First-principles data

According to PBEsol, B diffusion along the coincidence interface of Ru(0001) with Si-terminated 3C-SiC(111) (matched at 4:3 surface cells, rotated by 30°, SiC strained by 1.4% and 1.4%) (remark: the same calculation in r2SCAN missed its lab check; an idealized interface) has an E(substitutional B) − E(most stable B state there) of 1.58 eV and an energy of interstitial B above the most favourable B configuration there of 0.00 eV.